Crystal	System	Functional	Remark	in-plane (⊥ c) lattice thermal conductivity at 300 K [W m⁻¹ K⁻¹]	Lattice thermal conductivity along the c axis at 300 K [W m⁻¹ K⁻¹]
4H-carborundum	Na_C center, 4H, C(h) site, q = +3, Na off-site in an interstitial-vacancy-like geometry, no phonon-carrier scattering, n_def = 1e20 cm⁻³	r²SCAN + T-matrix and Boltzmann transport	this method missed its lab check on dopants that give free carriers; the defect's scattering is probably a little low	141	130